Calculated properties

[PET-MAD-S 1.6 (machine-learned potential)] Au2HgSiSSe3 in Cm: atomic volume = 24.9 Å³ per atom